First-principles data

Q: What does RPA+ on HSE06's orbitals give for a Schottky pair in KF (rock-salt)?
A: The formation energy with the defects far apart and fully ionised is 2.60 eV.

Task: estimate the r²SCAN result for CuTaS3(102) (space group Pnma, orthorhombic) (terminated by Cu over S, S, S, Ta, Ta, S and Cu, from the bulk band edges).
Answer: IP 5.28 eV

Q: What does HSE06 give for Cl on the O site (ClO) in Pb2NbO2(SeO3)2Cl (space group P2_1, monoclinic) (at (0.33, 0.51, 0.76), Wyckoff 2a)?
A: The trap level Et − Ev (1-/1+) is 2.73 eV and the trap depth Ec − Et (1-/1+) is 0.86 eV.

Task: estimate the r²SCAN result for V4Co5Sb5(120) (space group I-4, tetragonal) (terminated by V4Co5Sb5 over V4Co5Sb5, from the bulk band edges).
Answer: IP 4.79 eV